TlCrO3 [Pnma] by DFT-r2SCAN → formation energy -1.60 eV per atom
K4ZnO2S [Cmmm] by DFT-r2SCAN → formation energy -1.34 eV per atom
MgSnS3 [R-3] by r²SCAN+rVV10 → formation energy -0.95 eV per atom
NbTaO4Cl2 [Pm, No. 6] by HSE06+D3 → formation energy -2.39 eV per atom
NiTl2SiSe4 [I4/mcm, No. 140] by r²SCAN+rVV10 → formation energy -0.46 eV per atom
Hg3Cs2I8 [Cm, No. 8] by r²SCAN+rVV10 → formation energy -0.80 eV per atom
zinc-blende AgI by DFT-r2SCAN → formation energy -0.31 eV per atom [lab value: formation enthalpy -14.91 kcal/mol (zinc blende (γ))]
TiBeB [P63/mmc] by DFT-r2SCAN → formation energy -0.60 eV per atom